DFT results

Formula, Space group, Case, Theory, Remark, Result, experiment
As₂BiGa₄Sb, "Pmm2, #25", -, vdW-DF, -, average volume per atom 29.8 Å³ per atom, -
Sc2InB2N5, Immm, at 6 GPa, DFT-PBE, -, "near-Fermi-level density of states (DOS, window half-width ≈ 0.2 eV) 0.114 states/eV per atom", -
CdIn₂Se₂Te₂, "C2, #5", -, mBJ, -, CBM effective mass 0.19 m₀, -
ordered Al₀.₇₅In₀.₂₅N, "Cm, #8", "+1.5% uniaxial deformation along [010], cell otherwise fixed", mBJ, doubtful, harmonic average of the effective mass of holes over crystal directions 1.432 m₀, -
PtS₄Zr, "P2/m, #10", "biaxial ε_∥ = -1%, (100) plane", PBE+D3(BJ), -, CBM effective mass 0.42 m₀, -
ClCrO, -, free-standing 2D crystal, DFT-PBE, -, IP 5.81 eV, -
Al2SeS, P-6m2, -, PBE+D3, -, ΔE_f -0.85 eV/atom, -
ordered Ge₀.₅Si₀.₅C, "P3m1, #156", "+3.6% biaxial strain parallel to (112̄0), zero out-of-plane strain", DFT-PBEsol, -, nearest-neighbor distance averaged over all atoms 1.953 angstrom; d_min(Ge–first shell) 1.979 angstrom; longest Ge bond length in the first coordination shell 2.066 angstrom, -
Al₅Co₄NbTi₂, "Pm, #6", -, DFT-r2SCAN, -, "near-Fermi-level density of states (DOS, window half-width ≈ 0.4 eV) 0.720 states/eV per atom", -
C₆Si₅Sn, "P31m, #157", -, RPBE, -, harmonic average of the effective mass of holes over crystal directions 0.632 m₀, -
Na₃O₄Sb, "I4̄3m, #217", -, revTPSS, doubtful: it includes the strain energy of another functional's geometry, ΔE_f -1.49 eV/atom, "Na3O4Sb (phase not stated): formation enthalpy -352 kcal/mol, or -1.91 eV/atom (298 K)"
zinc-blende GaSb, F-43m, -, DFT-PBE, -, "speed of sound (longitudinal, polycrystalline) 3.944 km/s; polycrystalline shear wave velocity 2.308 km/s; Debye temperature from elastic constants 245.2 K", "longitudinal speed of sound 4.26 km/s (298 K), transverse speed of sound 2.52 km/s, Debye temperature 265 K"